DFT results

the formation of MoO(SiH3)(OH)F2 from MoO2F2 and SiH4 via gas-phase addition was studied in transition-state theory with Eckart tunneling on ωB97M-V//ωB97X-D3(BJ) (remark: not checked against measurements; may be far slower at low pressure), where its log₁₀ reaction probability per collision (100 °C, high-pressure limit) equals -26.6, its log₁₀ reaction probability per collision (200 °C, high-pressure limit) equals -21.9, its log₁₀ reaction probability per collision (300 °C, high-pressure limit) equals -18.8 and its log₁₀ reaction probability per collision (400 °C, high-pressure limit) equals -16.5.

Within transition-state theory on optB88-vdW//r2SCAN+rVV10, the reaction [C2H3O2]* + Ti(NMe2)4 → NMe2* + [C2H3O2]Ti(NMe2)3 (Ti(NMe2)4 = tetrakis(dimethylamido)titanium) at a full inhibitor layer of acetic acid (bound by AcOH + OH* → C2H3O2* + H2O; 3.4 per nm²) on non-crystalline SiO2 with 4.1 surface OH groups per square nanometer (10 Pa gas pressure, 1.45 nm² cell) (remark: not checked against measurements; from a constrained structure, not a true saddle; one patch of a glass that a learned potential made; the slab has a lower form; with estimated vibrations) is found to have an Arrhenius activation energy Ea with the adsorbed state as initial state, T = 250 °C of 0.75 eV, a lg(k/s⁻¹) for the reaction starting from the adsorbed state, 250 °C of 1.1, a base-10 logarithm of the reverse rate coefficient in s⁻¹ at 250 °C of 10.0 and a log10 of the probability of reaction per gas-surface collision at 250 °C of -9.4.

Within rev-vdW-DF2, Al(CH3)Br2* → AlBr2* + CH3* on Al/Sc-terminated Al3Sc(111) is found to have an Al-C separation at the saddle point for the dissociating bond of 2.42 Å, an imaginary frequency of the transition state (magnitude, rigid slab) of 161 cm⁻¹, a net Bader charge of the adsorbate at the transition state of -1.23 e and a ZPE correction to the forward barrier of -0.03 eV.

A tantalum-for-zinc substitution (TaZn) in ZnO (q = +3, defect density 1×10²⁰ cm⁻³, without phonon-carrier scattering, orientational average) was studied in PBEsol (partly with r2SCAN force constants) + T-matrix and Boltzmann transport (remark: the same calculation in r2SCAN missed its lab check on dopants that give free carriers; the defect's scattering is probably a little low), where its lattice contribution to thermal conductivity at 300 K including boundary scattering with Lb = 20 nm equals 6.99 W m-1 K-1, its lattice contribution to thermal conductivity at 300 K including boundary scattering with Lb = 100 nm equals 10.7 W m-1 K-1 and its lattice contribution to thermal conductivity at 300 K including boundary scattering with Lb = 1000 nm equals 14.8 W m-1 K-1.

an intermediate of the gas-phase ligand exchange CuCl + Al(CH3)3 → Cu(CH3) + Al(CH3)2Cl (singlet, with both the old and the new bonds) was studied in PBE0-D3(BJ)//ωB97X-D3(BJ) (remark: not checked against measurements), where its enthalpy at 298 K with respect to the infinitely separated reactants equals -155.3 kJ mol⁻¹.

A germanium-for-hafnium substitution (GeHf) in HfZrO4 (Pc) (polar orthorhombic phase, Hf and Zr in alternate (001) planes, charge -1, spin 1/2, about C1 symmetry, nucleus: O with 1 Ge at 1.85 Å and 2 Zr at 2.06 to 2.21 Å, 1.85 Å from the atom with the most spin) was studied in HSE06 (remark: this charge is never the stable one), where its ¹⁷O HFC principal value Aii (lowest in magnitude) equals -17.8 MHz, its ¹⁷O principal hyperfine coupling constant (middle by magnitude) equals -18.0 MHz, its ¹⁷O A-tensor eigenvalue of largest magnitude equals -40.4 MHz and its core spin-polarisation contribution to A_iso(¹⁷O) equals 5.60 MHz.

C solute at the Σ9(221)[1-10] STGB in fcc Cu (most stable interstitial site, solute coverage of 1 atom per 0.77 nm²) was studied in r2SCAN (remark: this method missed its lab check), where its ΔE_seg from a bulk Cu interstitial site (negative = attractive) equals -0.70 eV.

Within ωB97M-V//ωB97X-D3(BJ), gaseous TiCl3(OSiMe3) (name: trichloro(trimethylsiloxo)titanium) is found to have a C 2p character of the vertically ionized orbital of 51 %, an O 2p character of the vertically ionized orbital of 19 %, a Cl 3p character of the vertically ionized orbital of 9 %, a Si 3p character of the vertically ionized orbital of 9 %, a H 1s character of the vertically ionized orbital of 6 % and a root-mean-square (RMS) radius of the orbital from which the electron is removed in vertical ionization of 2.2 Å.

an adlayer of cymene on Ru(10-15) (1.69 nm² cell, cymene: p-cymene) was studied in rev-vdW-DF2 (remark: not checked against measurements), where its integral adsorption energy per adsorbate at 0.6 nm⁻² (negative if bound) equals -2.88 eV, its integral adsorption energy per adsorbate at 1.2 nm⁻² (negative if bound) equals -2.65 eV, its integral adsorption energy per adsorbate at 1.8 nm⁻² (negative if bound) equals -2.50 eV and its integral adsorption energy per adsorbate at 2.4 nm⁻² (negative if bound) equals -1.95 eV.

An In atom (bonded to 6 O; to 5 O without the defect; 3.76 Å from the defect) at an O vacancy (charge 0; the missing O was bonded to 2 In and 1 Zn; nearest metals In at 1.4 Å, In at 2.1 Å, Zn at 2.2 Å, In at 3.2 Å and Zn at 3.3 Å) in amorphous indium gallium zinc oxide with an atomic ratio of In:Ga:Zn = 5:1:3 was studied in r2SCAN (remark: such values missed their lab check, which had only other elements; a learned potential made the glass), where its ¹¹⁵In NQCC (C_Q) equals 223 MHz and its asymmetry parameter of the nuclear quadrupole interaction equals 0.20.

Within optB88-vdW//r2SCAN+rVV10, the reaction O-H* + MoOCl4 → O-MoOCl3* + HCl on amorphous MoO3 with 4.1 OH per nm² (a model of molybdenum's native oxide) (1.46 nm² cell) (remark: not checked against measurements; one patch of a glass that a learned potential made) is found to have a reaction energy to the fully separated products, referenced to the separated reactants of -0.26 eV.

an isolated Cu adatom on W(110) under 1.5% biaxial compressive strain was studied in r2SCAN+rVV10 (remark: this method missed its lab check on metal adatoms), where its Ead, free-atom reference (negative for exothermic adsorption) equals -3.905 eV.

Ti-site-substituted SrTiO3 in the perovskite structure (1 Hf per 4 f.u.) (film orientation: (110), biaxial strain: 0%, space group: P1, axes: pseudocubic with a ≤ b, single domain, temperature: 0 K, fixed strain) was studied in LDA (remark: the same calculation in r2SCAN+rVV10 missed its lab check; for one orientation of the dopants; seems to include a switch that may be irreversible; the cell is polar, so this may be a frozen ferroelectric's response; r2SCAN+rVV10 missed a lab check of how strain shifts anatase's soft mode; omits the quantum motion that keeps real SrTiO3 non-polar), where its induced out-of-plane polarisation at a field of 1 MV/cm, in the softer sense equals 27.89 μC/cm² and its stored energy density U (E = 1 MV/cm, out of plane, softer polarity) equals 3.93 J/cm³.

An O atom (bonded to 3 In and 1 Ga; 3.84 Å from the defect) at interstitial H (charge +1; as a hydroxyl; nearest metals Ga at 2.4 Å, In at 2.6 Å, In at 2.9 Å, In at 2.9 Å and In at 3.1 Å) in amorphous indium gallium zinc oxide with an atomic ratio of In:Ga:Zn = 3:2:1 was studied in r2SCAN (remark: such values missed their lab check; a learned potential made the glass; includes a lasting rearrangement of the glass), where its NQCC C_Q for ¹⁷O equals 3.38 MHz and its asymmetry parameter of the nuclear quadrupole interaction equals 0.23.

F at the coincidence interface of W(110) with N-terminated TiN(111) (one solute atom per 0.99 nm², matched at 14:13 surface cells, rotated by 0.8°, TiN strained by 0.8% and -2.2%) was studied in r2SCAN (remark: not checked against measurements; an idealized interface, with no sites tried inside the TiN), where its free-surface segregation energy in tungsten, solute on the W fracture surface, referenced to a bulk substitutional site (negative if bound) equals -6.98 eV.

the gas-phase ion-pair formation e⁻ + MoCl2(CO) → MoCl(CO)⁺ + Cl⁻ + e⁻ was studied in CCSD(T)//ωB97X-D3(BJ) (remark: not checked against measurements; a ground state's spin is unsure), where its thermochemical reaction threshold ΔE(0 K) equals 8.01 eV.

Within r2SCAN, interstitial O in amorphous In-Ga oxide (In:Ga = 1:2) (charge -1, with O bonded to Ga at 1.98 Å, Ga at 1.98 Å) (remark: a learned potential made the glass) is found to have a q_Bader of that O of -0.85 e.

a slab of hexagonal wurtzite Ga0.67Sc0.33N(0001) in contact on both sides with the (0001) surface of short-circuited titanium electrodes (8 cation planes thick, ordered alloy with zigzag chains of the rarer cation, hcp Ti strained to fit the film, single domain, planes counted from the interface that the polarization points away from) was studied in r2SCAN+rVV10 (remark: not checked against measurements; an electrode reconstructed; an interface reacted), where its PDOS of cation plane 1 at the Fermi level equals 0.16 per eV per cation, its PDOS of cation plane 2 at the Fermi level equals 0.013 per eV per cation, its PDOS of cation plane 3 at the Fermi level equals 0.0013 per eV per cation, its PDOS of cation plane 4 at the Fermi level equals 0.00034 per eV per cation, its PDOS of cation plane 5 at the Fermi level equals 0.0012 per eV per cation and its PDOS of cation plane 6 at the Fermi level equals 0.010 per eV per cation.

Within HSE06//r2SCAN+rVV10, an isolated Cl adatom on the bare AlN(10-10) surface (remark: the same calculation in r2SCAN+rVV10 missed its lab check on barriers) is found to have an activation energy for surface diffusion by hopping, second-lowest-barrier direction of 1.758 eV.

The metal atom (of those within 4 Å) whose 1s level changes most at an O vacancy (charge +2) in InGaZnO4 (amorphous, low density, 5.24 g/cm³) was studied in r2SCAN ΔSCF (remark: not checked against measurements; a learned potential made the glass; some sites include a lasting rearrangement of the glass), where its Ga 2p ΔBE spread (1σ over the 7 selected sites that are Ga) equals 0.66 eV.

Within RPBE + Boltzmann transport with electron-phonon scattering, D022 Al3Nb (remark: the same calculation in r2SCAN missed its lab check on Hall coefficients for a constant mean free path; the functionals disagree on the Hall coefficient's sign) is found to have an ordinary RH (B ∥ a, B → 0, 295 K) of -47.9 ×10⁻¹⁰ m³/C, a low-field ordinary Hall coeff. (295 K, B ∥ c, n-type negative) of 114 ×10⁻¹⁰ m³/C and a directional mean of the ordinary Hall coefficient for ωcτ ≪ 1 at 295 K (RH < 0 for electrons) of 6.20 ×10⁻¹⁰ m³/C.

Within PBEsol, diffusion of interstitial cobalt in monoclinic HfO2 (path: the lowest for long-range travel within one plane, charge 0) (remark: a rival form or path lies close; not checked against measurements) is found to have a migration volume ΔVm = ∂Em/∂P of 8.0 Å³.

Within r2SCAN+rVV10//rev-vdW-DF2, an adlayer of Me-amd on Ni/Si-terminated NiSi(111) (1.54 nm² cell, Me-amd: N,N'-dimethylacetamidinate) (remark: not checked against measurements; a forced packing, past saturation) is found to have a ΔEf per adsorbate at θ = 4.5 nm⁻² (ref. CH4(g), NH3(g), H2(g)) of 4.28 eV.

The carbon-arsenic pair (C_i–As_Si) in 4H-SiC (4H, q = -1, Si site (4 × C at 1.89–1.90 Å)) was studied in r2SCAN (remark: such values missed their lab check), where its C 1s EB(defective) − EB(pristine) in the initial-state picture for an atom 0.9 Å from the defect centre equals -1.10 eV, its C 1s EB(defective) − EB(pristine) in the initial-state picture for an atom 2.0 Å from the defect centre equals -0.19 eV, its C 1s EB(defective) − EB(pristine) in the initial-state picture for an atom 2.1 Å from the defect centre equals -1.18 eV, its C 1s EB(defective) − EB(pristine) in the initial-state picture for an atom 2.3 Å from the defect centre equals 0.24 eV, its C 1s EB(defective) − EB(pristine) in the initial-state picture for an atom 2.4 Å from the defect centre equals 0.34 eV and its C 1s EB(defective) − EB(pristine) in the initial-state picture for an atom 3.2 Å from the defect centre equals -0.96 eV.